At the a mean-field microkinetic model on rev-vdW-DF2 (worse than guessing on published processes) level, thermal ALD of Rh on Rh(111) from Rh(acac)(cod), then O2, then CH3OH (doses: 10 Pa for 2 s then 100 Pa for 10 s then 100 Pa for 10 s, with 5 s purges, acac: acetylacetonate, cod: 1,5-cyclooctadiene) (remark: this model missed its lab check; the model has no sink for the precursor's carbon, so any that stays limits growth; no growth of Rh, with solid C favoured; that may be false, as this functional puts deposition too far uphill) shows a net growth per cycle (GPC) of Rh at 100 °C of 0.00 atoms/nm².